First-principles data

* rhombohedral BaBiO3: DFT-HSE06 calculated band gap 1.0 eV
* AuCuAl intermetallic (P3m1), on the lattice of AuCuZn: DFT-HSE06 calculated band gap 0.0 eV